First-principles data

Cr3Si-type PtTi3, -1.5% uniaxial strain along [111] by r²SCAN → density of states within about 0.2 eV of the Fermi energy 1.152 states/eV per atom